GGA-PBEsol predicts that TaNbMo₂ in Cmm2 has a lowest optical phonon at the zone centre (negative if imaginary) of 97.82 cm⁻¹.